First-principles data

We ran r²SCAN+rVV10 and r²SCAN on orthorhombic Sr2GeS4 (space group Ama2) and found that its elastic constant C11 is 64.0 GPa, its elastic constant C12 is 23.2 GPa, its elastic constant C13 is 34.8 GPa, its elastic constant C22 is 58.0 GPa, its elastic constant C23 is 21.2 GPa and its elastic constant C33 is 86.3 GPa.
We ran r²SCAN+U and HSE06 on monoclinic MnS3O9 (space group Cc) and found that its elastic constant C44 is 13.5 GPa, its elastic constant C55 is 12.2 GPa, its elastic constant C66 is 8.9 GPa, its elastic constant C15 is 2.2 GPa, its elastic constant C25 is 3.8 GPa and its elastic constant C35 is 4.3 GPa.
When trigonal La6MnSn2S14 (space group P3) is calculated with r²SCAN and PBEsol+U, the elastic constant C15 is 1.3 GPa.
We ran r²SCAN+rVV10 and r²SCAN on ZnInGaSe4 (space group I-4) and found that its elastic constant C16 is 1.4 GPa.